Computed values

formula	symmetry	theory	computed E_gap [eV]
ordered Mg0.2Cd0.8Se	I-4	r2SCAN-L	1.27
C7H7NO3S	P-1	HSE06+D3(BJ)	2.95